Simulation summary

When an In atom (neighbours O at 2.05, 2.09, 2.11 and 2.11 Å; nearest metal Ga at 3.18 Å; 4.82 Å from the defect) at an O vacancy holding one H (charge 0; as H on metal; the missing O was bonded to 1 In and 2 Ga; nearest metals Ga at 1.8 Å, In at 2.2 Å, Ga at 2.3 Å, Ga at 3.3 Å and Ga at 3.7 Å) in In-Ga-O in the amorphous phase (In:Ga at. ratio 1:2) is calculated with r2SCAN meta-GGA (remark: not checked against measurements; a learned potential made the glass; this method's Ga and In couplings were 30 to 70% too small in two measured radicals; the isotropic part lacks core polarization; this form is never the stable one in HSE06), the a_iso(¹¹⁵In) is 94.0 MHz, the principal value of A(¹¹⁵In) with the smallest magnitude is 80.0 MHz, the second-strongest principal hyperfine coupling to the indium-115 nucleus is 83.0 MHz and the principal ¹¹⁵In hyperfine coupling constant of greatest magnitude is 119 MHz.

When Mn substituting for Ti at the (113) twin boundary in C54 TiSi2 (one solute atom per 0.72 nm², with a the shortest axis and c the longest) is calculated with r2SCAN meta-GGA (remark: not checked against measurements; the fracture surfaces are metastable), the free-surface minus interface segregation energy per solute atom (Rice-Wang, negative = embrittling), with the solute at its as-cleaved surface site is 0.16 eV, the ΔW_sep (solute at its as-cleaved surface site) is 0.04 J/m^2 and the surface segregation energy from a substitutional site in bulk TiSi2, solute left at its as-cleaved site (negative if bound) is -0.82 eV.

When gaseous Mg(OH)(dmap)⁻ (doublet, anion of: (1-dimethylamino-2-propoxo)(hydroxo)magnesium) is calculated with ωB97X-D3(BJ) (remark: the ion is at best metastable), the energy of zero-point vibrations is 5.033 eV.

When gaseous SiH3(SiMe3) (name: (trimethylsilyl)silane) is calculated with binary-encounter-Bethe (BEB) theory on Hartree-Fock orbitals with an ωB97M-V threshold (remark: this method missed its lab check), the maximum total electron ionization cross section σ_max is 16.4 Å².

When an In atom (bonded to 6 O at 2.10 to 2.23 Å) in In-Zn-O in the amorphous phase (In:Zn at. ratio 5:1) (quenched structure 4, no defects) is calculated with r²SCAN with semicore states (remark: such values missed their lab check, which had only other elements; a learned potential made the glass; the sign means little, as η is near 1), the quadrupole coupling constant C_Q of ¹¹⁵In is -107 MHz.

We ran HSE06 hybrid DFT on substitutional nitrogen on the oxygen site next to the zinc vacancy (N_O–V_Zn) in wurtzite ZnO (P6_3mc) (total spin moment of 2 μB in the +1 charge state and 1 μB in the 0 charge state, with a metastable structure in the +1 charge state) (remark: one charge is never the lowest (negative U)) and found that its (+/0) level relative to the valence band maximum is 1.90 eV and its (+/0) level's depth below the conduction band minimum is 0.64 eV.

We ran r²SCAN+rVV10 on Si2H6 on the clean Ti-terminated TiN(111) surface (adsorbed as the whole molecule, 1.08 per square nanometre) (remark: the slab's magnetism is unchecked; the slab's magnetism is probably much exaggerated; at best metastable, as a reacted form is lower in r2SCAN+rVV10) and found that its change in work function on adsorption (ΔΦ) is -0.25 eV and its absolute Hirshfeld spin moment of the adsorbate is 0.09 Bohr magnetons.

We ran LDA on r²SCAN+rVV10 geometries on a free-standing (010) film of 6 cation layers cut from polar orthorhombic (Pca21) ZrO2 (polar axis c, with 2 × (O added as a peroxide) on each face per 27 Å² cell) (remark: not checked against measurements; the bare film is only metastable) and found that its surface peroxide formation energy E_f per extra O atom (bare slab reference, O2 reservoir, negative if favorable) is -0.237 eV.

We ran HSE06 on r²SCAN geometries on an interstitial Sc solute atom in organically modified silicate glass (SiCOH) with two methyl groups to every three Si (lowest-energy site per supercell, averaged over supercells) (remark: not checked against measurements; the glass is a bond-switching model) and found that its (2+/+) level relative to the valence band maximum is 2.80 eV and its (+/0) level relative to the valence band maximum is 5.18 eV.

When the band of the Ga-O stretch of OH bonded to Ga (one mode per cell) at the reacting site after the step O-H* + O-AlCl2* → (O)2AlCl* + HCl (earlier: AlCl3 monomer binds at O-H and loses Cl as HCl) on amorphous InGaZnO4 surface with 6.9 OH groups per nm² (cell area 1.2 nm²) is calculated with r²SCAN+rVV10 (remark: not checked against measurements; one small patch, and a learned potential made the glass; other bonds also changed, which the equation doesn't show; the product may have lower forms), the IR intensity per cell from the dynamic dipole normal to the surface is 14 km/mol.

When Si solute in ZrC (Fm-3m) (chemical-potential range limited by precipitation of the pure elements or by vacancies forming spontaneously, without other compounds as competing phases) is calculated with r2SCAN meta-GGA (remark: this method missed its lab check), the equilibrium activation energy for diffusion by the C vacancy mechanism, relative to its most stable site (Zr-rich limit) is 2.53 eV and the equilibrium activation energy Q for diffusion via C vacancies in the C-rich limit, measured from its lowest-energy site is 3.67 eV.

We ran RPBE//r²SCAN+rVV10 on the etch step (*N)2(*NH)SiF + HF(g) → (*N)2SiF2···*NH2 (HF adding across the Si-N back bond (to *NH); biaxially strained by +4%) on β-Si3N4(0001) with a mixed termination of 6.0 NH2 nm⁻² and 6.0 NH nm⁻² (1.62 nm² surface cell) (remark: r2SCAN+rVV10 missed its lab check on barriers; a higher saddle may lie on the way) and found that its Ea (from the adsorbed state) is 1.52 eV.

We ran HSE06 hybrid DFT on In replacing P near the interface between pseudomorphic In0.5Ga0.5As and the InP(001) substrate (2.1 Å deep in InP, measured from interface 1, 4-fold coordinated by In) (remark: one site in one model; shallow levels aren't counted) and found that its stable charge state at the VBM of In0.5Ga0.5As is 1 e and its stable charge state at the CBM of In0.5Ga0.5As is -1 e.

When V_O+N near the SiO2/4H-SiC polar-face interfaces (0.9 Å into the a-SiO2 from interface 1, (0001) Si face of 4H-SiC in contact with SiO2) is calculated with HSE06 hybrid DFT (remark: one site in one model), the total spin magnetization in charge state -1 is 0.00 Bohr magnetons, the closest-neighbor bond length of the N atom, to Si, charge state -1 is 1.599 Å and the IAO atomic charge of N for the defect in charge state -1 is -1.21 e.

We ran RPBE//rev-vdW-DF2 on HCHO* → HCO* + H* on Ru(0001) precovered with 5.9 CH3/nm² (surface cell area 1.02 nm²) (remark: any barrier to entering the layer is left out) and found that its energy of the activated complex relative to the reactant in the gas phase is -0.20 eV.

We ran r²SCAN molecular dynamics on the recoil ejection of Si from the surface of bare 4H-SiC(11-20) (outward normal impulse on the silicon atom, bound to the surface via 3 carbon neighbors and recessed 0.23 Å from the highest atom, recoil energy 14.0 eV, one trajectory in a 1.07 nm² cell at 0 K) and found that its m(Si) within the atomic spheres at t = 5.59 fs is 0.00 Bohr magnetons, its m(Si) within the atomic spheres at t = 11.55 fs is 0.26 Bohr magnetons, its m(Si) within the atomic spheres at t = 16.89 fs is 0.00 Bohr magnetons, its m(Si) within the atomic spheres at t = 23.88 fs is 0.07 Bohr magnetons, its m(Si) within the atomic spheres at t = 32.11 fs is 0.24 Bohr magnetons and its m(Si) within the atomic spheres at t = 42.21 fs is 0.35 Bohr magnetons.

When the reaction SH* → S* + H* (decomposition of an adsorbed fragment; the group's H moves to a surface P atom that is three or more bonds from its site, and its S atom bonds to a surface Ga atom that is two bonds from its site) at two bonded surface atoms (Ga-SH and P-H) on otherwise clean GaP(110) (1.25 nm² supercell) is calculated with transition-state theory on rev-vdW-DF2//r²SCAN+rVV10 (remark: r2SCAN+rVV10 missed its lab check on barriers), the log₁₀ k from the initial state at 400 °C, with k in s⁻¹ is 7.3, the log₁₀ k from the initial state at 550 °C, with k in s⁻¹ is 8.1 and the log₁₀ k from the initial state at 700 °C, with k in s⁻¹ is 8.7.

When a Ga atom (bonded to 5 O; 3.09 Å from the defect) at interstitial H (charge -1; as a hydroxyl; nearest metals Ga at 2.3 Å, Ga at 2.5 Å, Ga at 2.6 Å, Ga at 2.7 Å and Ga at 2.9 Å) in In-Ga-O in the amorphous phase (In:Ga at. ratio 1:5) is calculated with r2SCAN meta-GGA (remark: not checked against measurements; a learned potential made the glass; metals trap two of the electrons, and in HSE06 such forms are almost never as stable as charge +1; includes a lasting rearrangement of the glass; without the cell's charged background, about 0.2 eV higher per unit of positive charge; with the core hole its sign may differ), the initial-state ΔBE(Ga 1s) vs. the Ga mean in the defect-free film is -0.50 eV and the initial-state contribution to the Ga 1s binding energy shift, referenced to the same atom with no defect present is -0.18 eV.

We ran HSE06 on r²SCAN geometries on a Zn atom (bonded to 4 O; 3.89 Å from the defect) at an O vacancy (charge 0; the missing O was bonded to 2 Ga and 2 Zn; nearest metals Zn at 1.6 Å, Zn at 1.6 Å, Ga at 1.9 Å, Ga at 2.5 Å and Ga at 3.5 Å) in Ga-Zn-O in the amorphous phase (Ga:Zn at. ratio 2:1) (remark: such values missed their lab check; a learned potential made the glass) and found that its QCC C_Q for Zn-67 is 19.3 MHz.

When P substituting for Cu at the Σ5 (310)[001] symmetric tilt grain boundary in fcc Cu (one P atom per 0.20 nm² of boundary, pulled along its normal at 0 K with the lateral lattice held, 40-site bicrystal 3.6 Å across at its narrowest with boundaries 12 Å apart, strain counted from the clean bicrystal's length, tension positive) is calculated with DFT (PBEsol), the tensile stress at 12% strain is 10.8 GPa, the tensile stress at 15% strain is 9.8 GPa and the tensile stress at 18% strain is 10.1 GPa.

When WCl5 adsorbed on Si0.5Ge0.5(100), with OH on each dimer's Si and H on its Ge, on alternate sides of the row (coverage 0.82 per nm², intact) is calculated with r²SCAN+rVV10 (remark: not checked against measurements; the gap nearly closes, so it's sensitive to the cell and method; one random arrangement of the alloy), the adsorbate binding energy Eb (more negative = stronger binding) is -1.35 eV.

When the recoil ejection of HfCl from the surface of hydroxylated monoclinic HfO2(001), with 7.6 bridging OH per nm², then modified (OH replaced by Cl: 0.9 per nm²) (outward-normal kick to the whole HfCl group incl. shared ligands, 5 Hf-O and 1 Cl-Hf bonds to the surface, Hf 1.80 Å below the highest atom, 1.06 nm² cell, 0 K, one trajectory, 18.21 eV recoil, departing fragment = kicked atoms plus ligands that stayed on them, minus any that broke away) is calculated with r²SCAN molecular dynamics (remark: may be off, as the trajectory didn't conserve energy well), the normal-component kinetic energy of the leaving fragment at 140.8 fs is 2.55 eV, the normal-component kinetic energy of the leaving fragment at 172.3 fs is 2.57 eV, the normal-component kinetic energy of the leaving fragment at 205.3 fs is 2.24 eV, the normal-component kinetic energy of the leaving fragment at 242.83 fs is 1.75 eV, the normal-component kinetic energy of the leaving fragment at 283.3 fs is 1.66 eV and the normal-component kinetic energy of the leaving fragment at 322.3 fs is 1.73 eV.

When a 6-layer stack of MoS2 in AbA BcB AbA BcB CaC AbA stacking (sites lettered from the bottom, anions in capitals) is calculated with r²SCAN+rVV10 (remark: not checked against measurements), the computed electronic band gap is 1.05 eV.

We ran LDA + Kubo-Greenwood on PBEsol geometries on a random distribution of interstitial oxygen in VSi2 (P6_222) (3.2 for every 100 sites of the host lattice, starting from ferromagnetic order, stationary atoms, mean over transport directions, conductivities of both spins summed) (remark: not checked against measurements; spin mixing could raise it; the host has few or slow carriers, so it may be off severalfold; the interstitials may not be on their most stable site; another site could change it twofold or more) and found that its residual resistivity ρ0 is 136 uOhm cm and its specific residual resistivity of the defects ρ0/c is 43 μΩ cm per % of sites.